DFT results

## BiInSnTe4 [R3m], nanosheet, 2-layer stack
rev-vdW-DF2 results
mean distance to the nearest neighbour: 3.055 Å
height between the outermost atoms: 24.74 Å
mean spacing of the layers: 13.79 Å

## ScAu2 [I4/mmm], (001) surface, 8.8 Å film
PBE results
mean distance to the nearest neighbour: 2.906 Å
distance between the film's outermost nuclei: 7.356 Å
shortest distance between two atoms: 2.893 Å

## lanthanum ditelluride(100) surface [Pma2], 20.3 Å thick layer
PBEsol results
mean distance to the nearest neighbour: 3.159 Å
distance between the film's outermost nuclei: 18.36 Å
shortest distance between two atoms: 3.064 Å

## Fe4Co [C2/m], (100) surface, 10.4 Å film
PBEsol results
remark: doubtful
mean distance to the nearest neighbour: 2.342 Å
distance between the film's outermost nuclei: 9.473 Å
shortest distance between two atoms: 2.297 Å

## RuCoGeSi [P21], (100) surface, 9.2 Å film
PBEsol results
mean distance to the nearest neighbour: 2.318 Å
distance between the film's outermost nuclei: 8.254 Å
shortest distance between two atoms: 2.263 Å

## AuGa(001) surface [Pnma], 9.5 Å thick layer
PBEsol results
mean distance to the nearest neighbour: 2.608 Å
distance between the film's outermost nuclei: 8.470 Å
shortest distance between two atoms: 2.574 Å

## L10 NiPd(110) surface [P4/mmm], 7.5 Å thick layer
PBEsol results
mean distance to the nearest neighbour: 2.527 Å
distance between the film's outermost nuclei: 5.726 Å
shortest distance between two atoms: 2.487 Å

## 3R-molybdenum disulfide, nanosheet, 1-layer
r²SCAN+D3(BJ) results
mean distance to the nearest neighbour: 2.402 Å
height between the outermost atoms: 3.110 Å
lattice constant a: 3.171 Å